We ran HSE06 on r²SCAN+rVV10 geometries on the 180° domain wall on (100) in polar orthorhombic (Pca21) ZrO2 (with the tetragonal pattern kept and the polar layers shifted by half a cell, at +1% biaxial strain across the polar axis) (remark: not checked against measurements; no true barrier, as the top lies below an end in this method) and found that its domain-wall migration barrier for a one-step shift of the whole wall, with O staying in its cation tetrahedron is -8.6 mJ/m².

When the 180° domain wall on (10-10) in R3c LiTaO3 (the X wall, at -2% biaxial strain across the polar axis) is calculated with HSE06 on r²SCAN+rVV10 geometries (remark: not checked against measurements; the cell's two walls differ), the E$_a$ for one-step motion of the whole domain wall, per unit area is 17.3 mJ/m².

We ran LDA on r²SCAN+rVV10 geometries on the 180° domain wall on (010) in polar orthorhombic (Pca21) HfO2 (with the tetragonal pattern kept and the polar layers in register, strained across the polar axis by 0% along a and +1.5% along b) (remark: not checked against measurements; may be far too low, as this method favours a form midway through the step) and found that its domain-wall migration barrier for a one-step shift of the whole wall, with O staying in its cation tetrahedron is 61.8 mJ/m².